Task: estimate the r2SCAN+rVV10//rev-vdW-DF2 result for the Mo(110) surface step *Mo(acac)2 + *O → *Mo(CH₃C(O)CC(CH₃)O)(acac) + *OH (acac: acetylacetonate) (remark: the same calculation in rev-vdW-DF2 missed its lab check; the barrier may be too low, as DFT didn't follow the whole path).
Answer: E_TS − E_IS, with the reactants adsorbed separately as the initial state 1.71 eV

Task: estimate the r2SCAN+rVV10//rev-vdW-DF2 result for the reaction Me-amd* + O* → CH3NC(CH3)NCH2* + OH* on Ni(111) (Me-amd: N,N'-dimethylacetamidinate) (remark: the same calculation in rev-vdW-DF2 missed its lab check).
Answer: E_TS − E_IS, with the reactants adsorbed separately as the initial state 1.20 eV

Task: estimate the RPBE//rev-vdW-DF2 result for the reaction Cu(hfac)(cod)* + O* → Cu(CF3C(O)CC(CF3)O)(cod)* + OH* on Cu(111) (cod: 1,5-cyclooctadiene, hfac: hexafluoroacetylacetonate) (remark: the barrier may be too low, as DFT didn't follow the whole path).
Answer: E_TS − E_IS, with the reactants adsorbed separately as the initial state 0.90 eV

Q: What does r2SCAN+rVV10//rev-vdW-DF2 give for the formation of SiH₃* and HCl* from SiH₄* and Cl* on the silicon-terminated TiSi(210) surface (indexed with b < c < a) (remark: the same calculation in rev-vdW-DF2 missed its lab check; only an estimate, as no saddle converged)?
A: The E_TS − E_IS, with the reactants adsorbed separately as the initial state is 1.40 eV.